Computed values

HISS run on fluorine substituting for oxygen in amorphous indium gallium oxide with In:Ga = 1:5, O site whose first shell was Ga at 1.89, 1.93, 2.06 and 2.28 Å, electron chemical potential at the CBM, atomic chemical potentials set by ½F2 and ½O2 (remark: a learned potential made the glass; not checked against measurements; one site in one model; includes a lasting rearrangement of the glass) finished: energy of formation for charge state +1 = -0.91 eV
r2SCAN run on palladium silicide [#189], Ge_Si, lowest-energy inequivalent site finished: net Bader charge of germanium = 0.41 e, Ge magnetic moment = 0 μB, relaxation volume = 2.9 Å3, shortest Ge-Pd interatomic distance = 2.45 angstrom
HSE06 on r²SCAN geometries run on a-In–Ga–Zn–O with cation ratio In:Ga:Zn = 3:1:1, O atom (bonded to 3 In and 1 Ga; 3.98 Å from the defect) at interstitial H (charge -1; as H on metal; nearest metals In at 1.9 Å, In at 2.2 Å, Ga at 2.8 Å, Zn at 2.9 Å and In at 2.9 Å) (remark: such values missed their lab check; a learned potential made the glass; usually not the lowest form at this charge) finished: ¹⁷O quadrupole coupling constant (C_Q) = -1.45 MHz
HSE06 run on oxygen vacancy with added fluorine near the interface between Si4O5N2 and (001) silicon, at a depth of 0.6 Å in the Si from interface 2 (remark: one site in one model) finished: net spin magnetic moment in charge state -1 = 0.00 μB, shortest bond length of the F atom, to Si, charge state -1 = 1.669 angstrom, IAO-based partial atomic charge on F at total charge -1 = -0.57 e
RPBE on rescaled r²SCAN geometries run on tantalum nitride [#187], freestanding (0001) thin film (t = 1.3 nm), 9 atomic layers, Ta-terminated on both sides, ordered F adlayer of 6.7 atoms/nm² on the top surface (remark: this method missed its lab check on elements' work functions) finished: mean work function φ (upper and lower surfaces) = 4.62 eV
r²SCAN+rVV10 run on BSG (Si30B8O72, B:Si = 4:15), one H2O molecule, guest in the most stable position of one cell, its centre 2.06 Å from the nearest atom of the empty glass, nearest guest–host pair O–B at 1.70 Å (remark: not checked against measurements; the glass is a bond-switching model) finished: insertion energy (from the gas phase, negative when bound) = -0.59 eV, zero-point energy correction to the solution energy = 0.15 eV
r2SCAN run on interstitial N at the coincidence interface of C54 TiSi2(001) with N-terminated wurtzite AlN(000-1), area per solute 0.79 nm², commensurate at 4:9 surface cells, twist angle of 0.1°, in-plane strains of 2.5% and 1.9% in AlN, lattice axes labelled a < b < c (remark: this method missed its lab check; an idealized interface, with no sites tried inside the AlN; on the faces it's nearly two separate defects; the fracture surfaces are metastable; may depend strongly on the coverage; the conductor would break within itself first; includes a transfer of charge that parted faces wouldn't have) finished: Rice-Wang strengthening energy per solute atom (positive = strengthening, negative = embrittling), solute remaining on the AlN surface = 1.21 eV, change in work of separation per unit area, solute on the AlN fracture surface = 0.25 J/m²
binary-encounter-Bethe (BEB) theory on Hartree-Fock orbitals with an ωB97M-V threshold run on gaseous B(CF3), name: (trifluoromethyl)boron (remark: this method missed its lab check) finished: maximum total electron ionization cross section σ_max = 5.94 Å²
r²SCAN+rVV10 run on bare aluminum (111) substrate, band of the rock of CH2 bonded to C and Ru (mixed with the rock of CH3 bonded to C; twist of CH2 bonded to C and Ru; the lower in wavenumber of 2 such; one mode per cell) at the reacting site after the step Ru(dmbd)(CO)3 → Ru(dmbd)(CO)2* + CO* (dmbd = 2,3-dimethylbutadiene), slab model with a cell area of 1.1 nm² (remark: the product may have lower forms) finished: share of the assigned vibration in the band = 26 %
HSE06 on r²SCAN geometries run on a-In–Ga–Zn–O with cation ratio In:Ga:Zn = 3:2:1, In atom (bonded to 5 O; to 6 O without the defect; 3.84 Å from the defect) at interstitial H (charge -1; as a hydroxyl; nearest metals In at 2.6 Å, Ga at 2.6 Å, In at 2.6 Å, In at 2.6 Å and Ga at 2.9 Å) (remark: such values missed their lab check, which had only other elements; a learned potential made the glass; it may ionize in a larger cell; metals trap two of the electrons, and in HSE06 such forms are almost never as stable as charge +1) finished: ¹¹⁵In quadrupolar coupling constant C_Q = 292 MHz
r2SCAN run on As3≡Ga• dangling bond near the HfO2/GaAs(110) interface, 1.0 Å into the GaAs from interface 1, the upper (110) face of GaAs against HfO2, total charge 0, reaction: Ga• + H2O → Ga-OH + H (remark: one path at one site in one model; the released atom ends up bonded, not free; may include a change elsewhere in the stack; not checked against measurements) finished: energy of the transition state with respect to the neutral dangling bond plus free H2O = 0.58 eV, energy change from the isolated neutral dangling bond and gaseous H2O to the final state = -0.56 eV
RPBE//rev-vdW-DF2 run on CH2 adsorbed on the Si-terminated CoSi2(111) surface pre-covered by 5.4 N nm⁻², periodic surface cell of 1.12 square nanometres (remark: the same calculation in rev-vdW-DF2 missed its lab check on clean surfaces; the surface itself rearranges; the layer rearranges into a lower form than its reference; may include a further rebuilding of the surface; the layer is metastable) finished: formation energy relative to CH4(g) and H2(g) = 1.20 eV, change in adsorbate binding energy from the clean surface (positive = weakened, negative = strengthened) = 0.02 eV
ωB97M-V/SMD//B3LYP-D4 run on acid hydrolysis of the Y–O bond in the Y2O3 cluster model Y(OH)F(H2O)-OY(OH)2(H2O) by aqueous H3O⁺, extra explicit H2O: 3, etchant: 1 mol/L, reaction type: hydrolysis (remark: this method missed its lab check; the metal has fewer neighbors than in many solids, so may react far more easily than its film; the metal may hold too few waters; ωB97M-V's barriers on metals are below measured ones; forms with a further bridge, which can be much lower, were left out) finished: gas-phase electronic term ΔE‡_gas of the Gibbs energy of activation at 25 °C = 45.5 kJ/mol, ΔΔG‡_solv (continuum model, 25 °C) = 2.3 kJ/mol, zero-point vibrational energy (ZPVE) contribution to the Gibbs energy of activation at 25 °C = -1.0 kJ/mol, thermal enthalpy correction to ΔG‡ (excluding ZPE) at 25 °C = -4.4 kJ/mol, entropic contribution (−TΔS‡) to the Gibbs free energy of activation at 25 °C = 8.3 kJ/mol
PBEsol on HSE06 geometries run on monoclinic ZrO2 [P21/c], Nb on Zr's site, charge 0, spin 1/2, about C1 symmetry, nucleus: O with 1 Nb at 2.00 Å and 2 Zr at 2.10 to 2.15 Å, 2.0 Å from the atom with the most spin (remark: the sign means little, as η is near 1) finished: eQV_zz/h at the ¹⁷O nucleus = 1.44 MHz
HSE06 run on interstitial H near the orthorhombic HfO2(100)/amorphous SiO2 interface, 6.4 Å into the amorphous SiO2 from interface 1, bonded to 1 O at charge +1, bonded to 1 Si at charge -1, Fermi level at the VBM of orthorhombic HfO2, against H2 molecules (remark: one site in one model; not checked against measurements) finished: formation energy for a defect charge of +1 = -2.44 eV
optB88-vdW//rev-vdW-DF2 run on the reaction O3* → O2* + O* on Ir(100) (remark: the same calculation in rev-vdW-DF2 missed its lab check; it probably has a faster way to split; no saddle, as the path falls straight to the products; a reactant or product has no intact minimum) finished: maximum energy along the proposed reaction path, relative to the gas-phase reactant = -3.10 eV
optB88-vdW//rev-vdW-DF2 run on the reaction H2* → 2 H* on Si-terminated tetragonal WSi2(112) precovered with 9.6 Cl per nm², 1.24 nm² cell (remark: the same calculation in rev-vdW-DF2 missed its lab check on clean surfaces' barriers; the surface itself rearranges; the layer rearranges into a lower form than its reference; the barrier may be far too high, as the path may not begin at the reactant's lowest pose; the saddle has no imaginary mode on a rigid slab; counts from the reactant's rearranged layer; the search may have missed a lower arrangement of the layer; may include a further rebuilding of the surface; DFT didn't follow the whole path) finished: E_a,rev (from separately adsorbed products) = 0.81 eV
PBEsol run on perovskite-phase PbTiO3, (110) film, 0% biaxial strain, space group P1, pseudocubic axes with a ≤ b, single domain, T = 0 K, constant strain (remark: the same calculation in r2SCAN+rVV10 missed its lab check; the cell is polar, so this may be a frozen ferroelectric's response) finished: mean static dielectric constant ε_0 = 141, out-of-plane static dielectric constant = 90.6, static dielectric tensor component ε_aa = 123, static dielectric tensor component ε_bb = 51.2, c-axis static κ = 247
DD-RSH-CAM run on rhombohedral bismuth telluride [#166], Mn_Bi (remark: this charge state isn't settled) finished: nearest-neighbor Mn-Te distance (charge state -1) = 2.94 angstrom, Mn dopant offset from the lattice site at q = -1 = 0.11 angstrom
HSE06 on r²SCAN geometries run on amorphous In-Ga mixed oxide with a molar In-to-Ga ratio of 3:1, O atom (bonded to 4 In; to 3 In without the defect; 3.73 Å from the defect) at an O vacancy with one H 3.7 Å away (charge -1; as H on metal; the missing O was bonded to 2 In and 1 Ga; the metals nearest to the vacant site are In at 2.0 Å, In at 2.0 Å, In at 3.4 Å, In at 3.4 Å and In at 3.5 Å) (remark: such values missed their lab check; a learned potential made the glass; metals trap two of the electrons, and in HSE06 such forms are almost never as stable as charge +1) finished: ¹⁷O quadrupole coupling constant (C_Q) = -1.37 MHz
PBEsol (partly with r²SCAN force constants) + T-matrix and Boltzmann transport run on ZnTe [F-43m], Mg on Zn's site, neutral, 1e20 defects/cm³ (remark: the same calculation in r2SCAN missed its lab check; the change in the bonds probably reaches beyond the atoms calculated) finished: κ_L reduction at 300 K = 18 %, defect contribution to the thermal resistivity at 300 K = 10 m K/kW
optB88-vdW on rev-vdW-DF2 geometries run on uncoated rutile-phase SnO2(110), ordered monolayer of the phosphonic acid C12H27O3P (R-PO(OH)2 → RPO3H* + H*, R = dodecyl, H* on a surface anion), grafting density 2.33 molecules/nm², 1 per simulation cell (remark: this kind of calculation missed its lab check; sensitive to the slab's thickness; such changes were mostly too negative; protons moved, so the layer isn't quite the equation's product) finished: Φ_coated − Φ_uncoated (step in E_vac at zero band bending) = -1.24 eV
PBEsol ΔSCF on r²SCAN+rVV10 geometries run on MgO(100) (clean surface), C atom (bonded to H, O and 2 C) of intact adsorbed iPrOH, θ = 0.71 nm⁻² finished: C 1s BE (vs. E_vac of the adsorbate-free surface, one-point calibration to experiment) = 291.29 eV
r²SCAN on r²SCAN+rVV10 geometries run on hydroxylated β-Ga2O3(010) surface with 5.8 terminal and 5.8 bridging OH groups per nm², adsorbed product of the step O-H* + AlCl3 → O-AlCl2* + HCl, θ = 0.73 nm⁻² (remark: the product may have lower forms) finished: E_vac(with adsorbate) − E_vac(without adsorbate) = 0.73 eV
HSE06 on r²SCAN geometries run on amorphous Ga-Zn oxide (Ga:Zn = 2:1), O atom (bonded to 2 Ga and 1 Zn at 1.82 to 2.05 Å) (the lower in coupling of 2 such), defect-free, quenched sample 4 (remark: such values missed their lab check; a learned potential made the glass) finished: ¹⁷O quadrupole coupling constant (C_Q) = 5.07 MHz
HSE06 on r²SCAN geometries run on a-InGaZnO4 (cooling rate 3 K/ps), O atom (bonded to 1 In, 1 Ga and 1 Zn; to 1 In, 1 Ga and 2 Zn without the defect; 2.85 Å from the defect) at an O vacancy with one H 3.7 Å away (charge -1; as H on metal; the missing O was bonded to 1 In, 1 Ga and 2 Zn; the metals nearest to the vacant site are Ga at 1.2 Å, Ga at 1.7 Å, Ga at 2.8 Å, Zn at 3.0 Å and In at 3.3 Å) (remark: such values missed their lab check; a learned potential made the glass; it may ionize in a larger cell; metals trap two of the electrons, and in HSE06 such forms are almost never as stable as charge +1) finished: ¹⁷O quadrupole coupling constant (C_Q) = 4.03 MHz
rev-vdW-DF2 with HSE06 band edges run on ordered AlSb0.125As0.875 [#216], Cl_As, ordered alloy, 24g, 4 Al first neighbours averaging 2.47 Å, elemental-reservoir limit with zero chemical potential offsets (remark: not checked against measurements) finished: defect formation enthalpy with the Fermi energy at midgap = 0.57 eV, ground-state defect charge for E_F − E_V = E_g/2 = 0.00 e
optB88-vdW on rev-vdW-DF2 geometries run on bare Au(111), ordered monolayer of the alkyne C6H10 (R-C≡CH → RCC* + ½ H2, R = butyl) (remark: not checked against measurements; without the herringbone reconstruction; a small difference, which magnifies errors) finished: ΔE per added molecule (3.92 → 4.58 molecules/nm², ΔE < 0 favorable) = 0.0 eV, ΔE per added molecule (4.58 → 5.49 molecules/nm², ΔE < 0 favorable) = 0.2 eV
r²SCAN+rVV10 run on a 5-layer stack of H-MoTe2 in AbA BcB AbA CaC AbA stacking, sites lettered from the bottom, anions in capitals (remark: not checked against measurements) finished: interlayer binding energy E_b per interface = 21.64 meV Å⁻², electrostatic potential of the top vacuum region relative to the bottom one = 2.1 mV, out-of-plane polarization P_2D (positive upward) = 0.019 pC/m
transition-state theory on r²SCAN+rVV10 run on a-SiC:H with 42 at.% H (modeled as Si40C44H60), reaction Si-C + H2S → Si-SH + H-C of one molecule with one Si-C bond, one typical bond, r(Si–C) = 1.86 Å, CN(attacked Si) = 1 H + 3 C, CN(leaving C) = 4 Si, θ at C = 95°, 104°, 109° relative to the bond (remark: not checked against measurements; the glass is a bond-switching model; no tunnelling or back reaction) finished: common logarithm of the preexponential factor A in s⁻¹ (T = 25 °C, zero-point contribution included) = 14.6, base-10 logarithm of the unimolecular rate constant in s⁻¹ for reaction of the pre-reactive complex at 400 °C = -7.1, log10 per-bond rate (s⁻¹, equilibrated with 1 bar of gas, 400 °C) = -19.6, common logarithm of the preexponential factor A in s⁻¹ (T = 400 °C, zero-point contribution included) = 13.6, base-10 logarithm of the unimolecular rate constant in s⁻¹ for reaction of the pre-reactive complex at 900 °C = 1.5, log10 per-bond rate (s⁻¹, equilibrated with 1 bar of gas, 900 °C) = -9.0
RPBE//rev-vdW-DF2 run on MoI3–I bond-breaking step MoI4* → MoI3* + I* on Si-terminated t-MoSi2(112) with 4.0 N(CH3)2 nm⁻² preadsorbed, periodic surface cell of 1.24 square nanometres (remark: the saddle has no imaginary mode on a rigid slab; the layer rearranges into a higher form than its reference, and a lower one may exist) finished: apparent activation barrier, referenced to the gas-phase reactant = 2.20 eV
r²SCAN on HSE06 geometries run on carbon [#227], B_C-Mg_C complex, charge +1, spin 1, about C3v symmetry, nucleus: C with 4 C at 1.50 to 1.56 Å, 1.5 Å from the atom with the most spin, mean of 6 alike (remark: in a test radical the isotropic part was over 25% off the all-electron value) finished: isotropic HFCC for ¹³C = -5.06 MHz, dipolar part of the ¹³C hyperfine interaction, (A∥ − A_iso)/2 = 1.57 MHz